Zn3ZrHf2 (P4/mmm) by r²SCAN -> unscreened Drude plasma frequency ħω_p 2.19 eV, minimum unscreened plasma energy over polarizations 2.05 eV, lowest plasmon energy 15.85 eV, solar absorptance αs (opaque) 44 %, visible transmittance T_vis at a film thickness of 10 nm 17 %, spectral extent of optical hyperbolicity 0.00 eV
PtAuAl4 (P4/mmm) by r²SCAN -> unscreened Drude plasma frequency ħω_p 7.75 eV, minimum unscreened plasma energy over polarizations 7.61 eV, lowest plasmon energy 2.76 eV, width of the transparent region above the plasmon frequency 0.00 eV, LSPR quality factor −ε′/ε″ (λ = 633 nm) 4.0, solar absorptance αs (opaque) 20 %
SnAl2Ir2RhY3 (Amm2) by r²SCAN -> unscreened Drude plasma frequency ħω_p 3.40 eV, minimum unscreened plasma energy over polarizations 2.33 eV, lowest plasmon energy 15.34 eV, solar absorptance αs (opaque) 42 %, visible transmittance T_vis at a film thickness of 10 nm 25 %, spectral extent of optical hyperbolicity 0.00 eV
Ga6PdRh5 (Immm) by r²SCAN -> unscreened Drude plasma frequency ħω_p 4.82 eV, minimum unscreened plasma energy over polarizations 4.59 eV, lowest plasmon energy 19.41 eV, solar absorptance αs (opaque) 44 %, visible transmittance T_vis at a film thickness of 10 nm 33 %, spectral extent of optical hyperbolicity 0.00 eV
AlMo4Ti (C2/m) by r²SCAN -> unscreened Drude plasma frequency ħω_p 4.30 eV, minimum unscreened plasma energy over polarizations 3.41 eV, lowest plasmon energy 22.43 eV, solar absorptance αs (opaque) 40 %, visible transmittance T_vis at a film thickness of 10 nm 15 %, spectral extent of optical hyperbolicity 0.00 eV
WCr3 (Fm-3m) by r²SCAN -> unscreened Drude plasma frequency ħω_p 3.28 eV, lowest plasmon energy 10.90 eV, solar absorptance αs (opaque) 44 %, visible transmittance T_vis at a film thickness of 10 nm 11 %, average interband ε₂ between 800 and 2500 nm 17
tricobalt boride (Cmcm) by r²SCAN -> unscreened Drude plasma frequency ħω_p 5.24 eV, minimum unscreened plasma energy over polarizations 4.56 eV, lowest plasmon energy 16.63 eV, LSPR quality factor −ε′/ε″ (λ = 633 nm) 0.14, solar absorptance αs (opaque) 38 %, visible transmittance T_vis at a film thickness of 10 nm 23 %
VMnPd2 (P4/mmm) by r²SCAN -> unscreened Drude plasma frequency ħω_p 4.16 eV, minimum unscreened plasma energy over polarizations 4.05 eV, lowest plasmon energy 10.14 eV, solar absorptance αs (opaque) 42 %, visible transmittance T_vis at a film thickness of 10 nm 13 %, spectral extent of optical hyperbolicity 0.00 eV
CoSc2Ge3 (Cm) by r²SCAN -> unscreened Drude plasma frequency ħω_p 2.96 eV, minimum unscreened plasma energy over polarizations 2.40 eV, lowest plasmon energy 17.03 eV, solar absorptance αs (opaque) 43 %, visible transmittance T_vis at a film thickness of 10 nm 22 %, spectral extent of optical hyperbolicity 0.00 eV
Heusler MnNi2Ge (Fm-3m) by r²SCAN -> unscreened Drude plasma frequency ħω_p 6.14 eV, lowest plasmon energy 16.45 eV, solar absorptance αs (opaque) 44 %, visible transmittance T_vis at a film thickness of 10 nm 31 %, average interband ε₂ between 800 and 2500 nm 11
Mn2NbGa (P4/mmm) by r²SCAN -> unscreened Drude plasma frequency ħω_p 4.30 eV, minimum unscreened plasma energy over polarizations 3.78 eV, lowest plasmon energy 18.64 eV, solar absorptance αs (opaque) 46 %, visible transmittance T_vis at a film thickness of 10 nm 24 %, spectral extent of optical hyperbolicity 0.00 eV
Ti2PS2 (R-3m) by r2SCAN+rVV10 -> unscreened Drude plasma frequency ħω_p 3.31 eV, minimum unscreened plasma energy over polarizations 1.47 eV, lowest plasmon energy 7.20 eV, solar absorptance αs (opaque) 56 %, visible transmittance T_vis at a film thickness of 10 nm 41 %, spectral extent of optical hyperbolicity 0.13 eV
Al2IrHf6 (P-62m) by r²SCAN -> unscreened Drude plasma frequency ħω_p 3.76 eV, minimum unscreened plasma energy over polarizations 2.19 eV, lowest plasmon energy 16.40 eV, solar absorptance αs (opaque) 45 %, visible transmittance T_vis at a film thickness of 10 nm 25 %, spectral extent of optical hyperbolicity 0.00 eV
ZnCu2Ni (I-4m2) by r²SCAN -> unscreened Drude plasma frequency ħω_p 6.83 eV, minimum unscreened plasma energy over polarizations 6.11 eV, lowest plasmon energy 10.67 eV, LSPR quality factor −ε′/ε″ (λ = 633 nm) 0.37, solar absorptance αs (opaque) 31 %, visible transmittance T_vis at a film thickness of 10 nm 23 %
Al2NiCo (P4/mmm) by r²SCAN -> unscreened Drude plasma frequency ħω_p 6.25 eV, minimum unscreened plasma energy over polarizations 6.08 eV, lowest plasmon energy 18.50 eV, solar absorptance αs (opaque) 44 %, visible transmittance T_vis at a film thickness of 10 nm 39 %, spectral extent of optical hyperbolicity 0.00 eV
RhPt2Sb (Cmmm) by r²SCAN -> unscreened Drude plasma frequency ħω_p 3.55 eV, minimum unscreened plasma energy over polarizations 2.92 eV, lowest plasmon energy 22.56 eV, solar absorptance αs (opaque) 42 %, visible transmittance T_vis at a film thickness of 10 nm 11 %, spectral extent of optical hyperbolicity 0.00 eV
PdRu4Zr5 (P4/mmm) by r²SCAN -> unscreened Drude plasma frequency ħω_p 4.14 eV, minimum unscreened plasma energy over polarizations 3.95 eV, lowest plasmon energy 11.68 eV, solar absorptance αs (opaque) 43 %, visible transmittance T_vis at a film thickness of 10 nm 25 %, spectral extent of optical hyperbolicity 0.00 eV
Ga3CuTi2 (Cm) by r²SCAN -> unscreened Drude plasma frequency ħω_p 2.54 eV, minimum unscreened plasma energy over polarizations 1.88 eV, lowest plasmon energy 15.53 eV, solar absorptance αs (opaque) 48 %, visible transmittance T_vis at a film thickness of 10 nm 30 %, spectral extent of optical hyperbolicity 0.00 eV
HfZrFeNi (F-43m) by r²SCAN -> unscreened Drude plasma frequency ħω_p 4.27 eV, lowest plasmon energy 17.16 eV, solar absorptance αs (opaque) 43 %, visible transmittance T_vis at a film thickness of 10 nm 26 %, average interband ε₂ between 800 and 2500 nm 33
Ag4InGa (Cmcm) by r²SCAN -> unscreened Drude plasma frequency ħω_p 6.05 eV, minimum unscreened plasma energy over polarizations 5.36 eV, lowest plasmon energy 9.63 eV, LSPR quality factor −ε′/ε″ (λ = 633 nm) 0.74, solar absorptance αs (opaque) 25 %, visible transmittance T_vis at a film thickness of 10 nm 17 %
Cu5Si (P-62m) by r²SCAN -> unscreened Drude plasma frequency ħω_p 7.24 eV, minimum unscreened plasma energy over polarizations 6.76 eV, LSPR quality factor −ε′/ε″ (λ = 633 nm) 1.0, solar absorptance αs (opaque) 28 %, visible transmittance T_vis at a film thickness of 10 nm 34 %, average interband ε₂ between 800 and 2500 nm 34
RhNiScSi3 (I4/mmm) by r²SCAN -> unscreened Drude plasma frequency ħω_p 3.69 eV, minimum unscreened plasma energy over polarizations 2.91 eV, lowest plasmon energy 19.14 eV, LSPR quality factor −ε′/ε″ (λ = 633 nm) 0.04, solar absorptance αs (opaque) 45 %, visible transmittance T_vis at a film thickness of 10 nm 28 %
AgCuCaGe2 (I-4m2) by r²SCAN -> unscreened Drude plasma frequency ħω_p 5.55 eV, minimum unscreened plasma energy over polarizations 5.14 eV, lowest plasmon energy 13.70 eV, solar absorptance αs (opaque) 45 %, visible transmittance T_vis at a film thickness of 10 nm 40 %, spectral extent of optical hyperbolicity 0.00 eV
Al2Ni9Hf (P4/mmm) by r²SCAN -> unscreened Drude plasma frequency ħω_p 2.86 eV, minimum unscreened plasma energy over polarizations 2.52 eV, lowest plasmon energy 17.99 eV, LSPR quality factor −ε′/ε″ (λ = 633 nm) 0.31, solar absorptance αs (opaque) 37 %, visible transmittance T_vis at a film thickness of 10 nm 18 %
Pd6LaGe4 (P-6m2) by r²SCAN -> unscreened Drude plasma frequency ħω_p 3.42 eV, minimum unscreened plasma energy over polarizations 3.15 eV, lowest plasmon energy 14.95 eV, solar absorptance αs (opaque) 43 %, visible transmittance T_vis at a film thickness of 10 nm 27 %, spectral extent of optical hyperbolicity 0.00 eV
Ca2PtSi3 (P6/mmm) by r²SCAN -> unscreened Drude plasma frequency ħω_p 3.30 eV, minimum unscreened plasma energy over polarizations 3.03 eV, lowest plasmon energy 1.29 eV, width of the transparent region above the plasmon frequency 0.00 eV, solar absorptance αs (opaque) 55 %, visible transmittance T_vis at a film thickness of 10 nm 35 %
Al2AgTa (P4/mmm) by r²SCAN -> unscreened Drude plasma frequency ħω_p 4.41 eV, minimum unscreened plasma energy over polarizations 4.07 eV, lowest plasmon energy 17.32 eV, LSPR quality factor −ε′/ε″ (λ = 633 nm) 0.04, solar absorptance αs (opaque) 41 %, visible transmittance T_vis at a film thickness of 10 nm 24 %
Zr5Sc3N8 (R-3m) by r²SCAN -> unscreened Drude plasma frequency ħω_p 6.58 eV, minimum unscreened plasma energy over polarizations 6.31 eV, lowest plasmon energy 2.60 eV, width of the transparent region above the plasmon frequency 0.17 eV, LSPR quality factor −ε′/ε″ (λ = 633 nm) 6.1, solar absorptance αs (opaque) 23 %
C15 Rh2Y by r²SCAN -> unscreened Drude plasma frequency ħω_p 3.70 eV, lowest plasmon energy 9.80 eV, LSPR quality factor −ε′/ε″ (λ = 633 nm) 0.50, solar absorptance αs (opaque) 33 %, visible transmittance T_vis at a film thickness of 10 nm 19 %, average interband ε₂ between 800 and 2500 nm 60
Ni4ZrSc2Ge2Si2 (Immm) by r²SCAN -> unscreened Drude plasma frequency ħω_p 2.79 eV, minimum unscreened plasma energy over polarizations 2.14 eV, lowest plasmon energy 17.53 eV, solar absorptance αs (opaque) 47 %, visible transmittance T_vis at a film thickness of 10 nm 25 %, spectral extent of optical hyperbolicity 0.00 eV
ZnAu4Ca2Si3 (P-4m2) by r²SCAN -> unscreened Drude plasma frequency ħω_p 5.51 eV, minimum unscreened plasma energy over polarizations 5.44 eV, lowest plasmon energy 13.92 eV, LSPR quality factor −ε′/ε″ (λ = 633 nm) 0.20, solar absorptance αs (opaque) 37 %, visible transmittance T_vis at a film thickness of 10 nm 34 %
PdRhTi2 (P4/mmm) by r²SCAN -> unscreened Drude plasma frequency ħω_p 4.11 eV, minimum unscreened plasma energy over polarizations 3.05 eV, lowest plasmon energy 11.03 eV, LSPR quality factor −ε′/ε″ (λ = 633 nm) 0.25, solar absorptance αs (opaque) 39 %, visible transmittance T_vis at a film thickness of 10 nm 27 %